Calculations on Bi3In3O2F14 [Pc, no. 7] with hybrid DFT (HSE06) yield a calculated electronic band gap of 3.12 eV. With DFT (r2SCAN), we obtain for AlNbO3 [Cm] a bulk modulus B of 201 GPa. Calculations on Cu13Ta6Nb6O36 [C2/m, no. 12] with DFT (r2SCAN) yield a density ρ of 6.03 g/cm³, a signed distance to the hull of all other phases (positive above) of 60 meV atom⁻¹, a cohesive energy E_c of 6.07 eV atom⁻¹ and a Fermi-level density of states of 0.17 per eV per atom. With r²SCAN+rVV10, we obtain for the BiCoS (211) surface [P2_13, no. 198] (no spin) (remark: may be polar) a γ_surf of 1.12 J/m^2.